Computed values

* low-density amorphous InGaZnO4 (mass density 5.24 g/cm³) containing an Cl_i defect, charge -1, as a chloride ion, with Cl bonded to Zn at 2.31 Å, Zn at 2.53 Å: DFT (r2SCAN) (remark: a learned potential made the glass) largest harmonic vibrational wavenumber with only the defect atoms free to move 224 1/cm, net Bader charge of that chlorine atom -0.67 e